Calculated properties

- ordered Mg$_{0.25}$Cd$_{0.75}$Se [P$\bar{4}$3m, no. 215], cadmium-site vacancy: r²SCAN+rVV10 with HSE06 band edges unpaired electron count at charge +2 0.00, unpaired electron count at charge -1 1, unpaired electron count at charge -2 0.00
- ordered zinc-blende Si$_{0.5}$Ge$_{0.5}$, interstitial iron (Fe$_\text{i}$) diffusion, neutral charge state, unpaired electrons: 2: RPA+ on HSE06's orbitals (remark: The search reached its limit of time before it had tried every likely hop, so a lower path is likelier than usual) 3D migration barrier 0.75 eV
- h-BN [P63/mmc], Al on B's site next to a vacancy of B: PBE0 (remark: v_B can rearrange into a lower defect) E$_{b}$ (positive = bound) for (Al$_\text{B}$-V$_\text{B}$)′ formed from Al$_\text{B}^{×}$ + V$_\text{B}$′ 1.42 eV
- Hf$_{0.938}$Cr$_{0.062}$O$_{2}$ [P2$_{1}$/c, no. 14], chemically disordered alloy: r²SCAN average volume per atom 11.4 Å³ per atom